Simulation summary

Task: estimate the r2SCAN+rVV10 result for Hf<sub>3</sub>C<sub>2</sub> (C2/m).
Answer: modulus of rigidity 128 GPa and elastic modulus (E) 311 GPa

Q: What does r2SCAN give for Ta4W2Mo3 (P-3m1)?
A: The modulus of rigidity is 92 GPa and the elastic modulus (E) is 246 GPa.

Task: estimate the r2SCAN result for Ba<sub>2</sub>MgAsP (C2/m).
Answer: modulus of rigidity 19 GPa and elastic modulus (E) 49 GPa

Q: What does r2SCAN give for CaSc4Rh5 (P4/mmm)?
A: The modulus of rigidity is 56 GPa and the elastic modulus (E) is 146 GPa.

Task: estimate the r2SCAN result for La<sub>2</sub>Ir<sub>2</sub>Si (C2/c).
Answer: modulus of rigidity 31 GPa and elastic modulus (E) 86 GPa

Q: What does r2SCAN give for MnCo<sub>2</sub>Ga<sub>4</sub> (R-3m)?
A: The modulus of rigidity is 69 GPa and the elastic modulus (E) is 179 GPa.

Q: What does r2SCAN give for MnPd<sub>5</sub>Si (P4/mmm)?
A: The modulus of rigidity is 63 GPa and the elastic modulus (E) is 167 GPa.

Task: estimate the r2SCAN+D4 result for Ho<sub>2</sub>SiBr<sub>2</sub> (R-3m).
Answer: modulus of rigidity 16 GPa and elastic modulus (E) 39 GPa

Task: estimate the r2SCAN result for stannite Cu2ZnSiS4 (I-42m).
Answer: modulus of rigidity 39 GPa and elastic modulus (E) 101 GPa

Q: What does r2SCAN give for BaRuTeO<sub>6</sub> (P312)?
A: The modulus of rigidity is 39 GPa and the elastic modulus (E) is 104 GPa.

Task: estimate the r2SCAN+U result for Ba2MnO3 (C2/c).
Answer: modulus of rigidity 36 GPa and elastic modulus (E) 93 GPa

Q: What does PBEsol give for LaPd<sub>6</sub>Sn<sub>4</sub> (P-6m2)?
A: The modulus of rigidity is 24 GPa and the elastic modulus (E) is 67 GPa.

Q: What does r2SCAN give for SrRh<sub>6</sub>As<sub>4</sub> (P-6m2)?
A: The modulus of rigidity is 67 GPa and the elastic modulus (E) is 178 GPa.

Task: estimate the r2SCAN result for Mg<sub>5</sub>Ta<sub>3</sub>N<sub>8</sub> (R-3m).
Answer: modulus of rigidity 157 GPa and elastic modulus (E) 378 GPa

Q: What does r2SCAN give for ZrFe<sub>3</sub>Ge<sub>2</sub> (P6/mmm)?
A: The modulus of rigidity is 87 GPa and the elastic modulus (E) is 219 GPa.

Task: estimate the r2SCAN result for KNa<sub>3</sub>WO<sub>5</sub> (C2/m).
Answer: modulus of rigidity 26 GPa and elastic modulus (E) 67 GPa